First-principles data

formula, system, method, remark, C_Q(¹¹⁵In) [MHz], asymmetry parameter of the nuclear quadrupole interaction
am-InGaZnO4, "In atom (bonded to 4 O at 2.06 to 2.10 Å), defect-free, quenched sample 7", r²SCAN, "such values missed their lab check, which had only other elements; a learned potential made the glass; the sign means little, as η is near 1", 178, 0.99